DFT results

## Cu2Ge (space group I4/mmm)
r2SCAN meta-GGA results
lowest unscreened intraband plasma energy over electric-field directions: 6.92 eV
energy of the lowest plasmon mode: 17.87 eV

## MoW3Ta4 (space group Pmmm, no. 47)
r2SCAN meta-GGA results
lowest unscreened intraband plasma energy over electric-field directions: 7.09 eV
energy of the lowest plasmon mode: 14.97 eV